| compound | symmetry | case | method | remark | result |
|---|---|---|---|---|---|
| ordered Hf0.8Ti0.2N | I4/m, tetragonal | (001)-oriented surface, 4.5 Å film | HSE06 hybrid DFT | - | work function 2.64 eV |
| MgGaAs | C2 | (001) surface, 15.0 Å film | MACE-MPA-0 (machine-learned potential) | doubtful | E_surf 0.37 J/m^2 |
| Ga4AlN2P3 | R3m, rhombohedral | Ge_Ga (site 3 of 4), 1 in 12 | GGA-PBEsol | doubtful: it relaxed to a cell whose proportions differ from the given one's by over 8% | substitution energy E_sub 1.26 eV |
| TaWMo2Se8 | Cm, monoclinic | Sb_Mo (site 1 of 2), 1 in 4 | DFT-LDA | - | D(E) averaged from about 0.4 eV below to about 0.4 eV above EF 0.436 states/eV per atom |
| VGe2O6 | C2/c | (001) surface, 7.8 Å film | GGA-PBEsol | - | electron affinity χ 6.86 eV |
| Ti3WRu4 | R-3m, rhombohedral | (11-20)-oriented surface, 4.3 Å film | HSE06 hybrid DFT | doubtful: it includes the strain energy of another functional's geometry | E_surf 2.50 J/m^2 |
| Pt5Pd | P4/mmm, tetragonal | (110)-oriented surface, 5.9 Å film | r2SCAN meta-GGA | - | mean nearest-neighbor separation 2.723 angstrom; separation of the film's two opposite outermost atomic planes 4.059 angstrom; minimum interatomic distance 2.691 angstrom |
| CaNi4Sb2 | P42/mnm | (100) surface, 11.3 Å film | GGA-PBEsol | - | E_surf 0.99 J/m^2 |
| alpha-OsP4 | P21/c | (010) surface, 18.7 Å film | MACE-MPA-0 (machine-learned potential) | - | E_surf 1.40 J/m^2 |
| Pb3SnS4 | P21/m, monoclinic | (010)-oriented surface, 6.2 Å film | HSEsol | - | calculated energy band gap 1.18 eV |
| ordered CsK0.5Rb0.5Te0.5Se2.5 | Cm, monoclinic | - | r2SCAN meta-GGA | - | volume per atom 36.7 Å3/atom |
| NiSi2 | Fm-3m | Hf substituting for Ni, 1 in 8 | HSE06 hybrid DFT | - | D(E) averaged from about 0.4 eV below to about 0.4 eV above EF 0.299 states/eV per atom |
| Pd2Cu3Ga8 | Cmmm | - | r2SCAN meta-GGA | - | D(E) averaged from about 0.4 eV below to about 0.4 eV above EF 0.289 states/eV per atom |
| CsIBr2 | R-3m, rhombohedral | (10-10)-oriented surface, 7.4 Å film | r2SCAN+D4+SOC | doubtful: it includes the strain energy of another functional's geometry | E_surf 0.14 J/m^2 |
| PbTi2O5 | Pmmn | (100) surface, 5.6 Å film | r2SCAN meta-GGA | - | calculated direct gap Eg,dir 3.016 eV |
| MgCu2SnTe4 | I-42m | Ga substituting for Sn, 1 in 4 | r2SCAN meta-GGA | - | a-axis length 6.186 angstrom; unit-cell edge length c 12.35 angstrom; average nearest-neighbor distance at the 4-coordinate dopant site 2.648 angstrom; relative change in volume per atom -1.512 % |
| PdAuIn2 | P4/mmm, tetragonal | (110)-oriented surface, 9.4 Å film | BEEF-vdW | doubtful: it includes the strain energy of another functional's geometry | E_surf 0.42 J/m^2 |
| MnFe2Ni | I4/mmm, tetragonal | neutral Fe_Ni, 36-atom cell | r2SCAN meta-GGA | doubtful: it relaxed to a cell whose proportions differ from the given one's by over 8% | D(E) averaged from about 0.4 eV below to about 0.4 eV above EF 0.741 states/eV per atom; spin polarization ratio near the Fermi energy -50.42 %; net spin magnetization integrated over the cell 89.55 Bohr magnetons; largest on-site spin moment 3.561 Bohr magnetons |
| Ba2SrSeO6 | Fm-3m | Br substituting for O, 1 in 24 | DFT-LDA | - | net spin magnetization integrated over the cell 0.998 Bohr magnetons; largest on-site spin moment 0.190 Bohr magnetons |
| Ti6Bi2N | - | (0001)-cut slab, about 14 Å thick (on the ordered crystal's own axes), with Sb for the outermost Bi | GGA-PBEsol | - | work function 3.98 eV |
| Mn3Co | Fm-3m, cubic | (110)-oriented surface, 4.0 Å film | HSE06 hybrid DFT | - | D(E) averaged from about 0.2 eV below to about 0.2 eV above EF 0.426 states/eV per atom; spin polarization ratio near the Fermi energy -31.00 %; largest on-site spin moment 4.305 Bohr magnetons |
| Rb2Mn3O4 | P-1, triclinic | Fe_Mn (site 2 of 2), 1 in 12 | r2SCAN meta-GGA | not the ground state | net spin magnetization integrated over the cell 59 Bohr magnetons; largest on-site spin moment 4.183 Bohr magnetons |
| BeCd2SeTe2 | I-4m2 | Cu substituting for Be, 1 in 5 | HSE06 hybrid DFT | - | calculated largest Eg near the Fermi energy 1.669 eV; calculated energy gap between occupied and unoccupied states 0.000 eV |
| ordered Cs0.5Rb0.5TlI2 | P2/m, monoclinic | - | r2SCAN meta-GGA | - | a-axis length 8.973 angstrom; lattice parameter b 5.172 angstrom; unit-cell edge length c 8.984 angstrom |